Within PBEsol, NbCo2Ni (P4/mmm, No. 123) is found to have a bulk modulus of 250 GPa.

The neutral Li_i defect in Na2LiRh3O6 (C2/m, No. 12) (36-atom supercell) was studied in PBE+rVV10L, where its computed maximum gap around the Fermi energy equals 1.230 eV and its computed E_LUMO − E_HOMO equals 0.000 eV.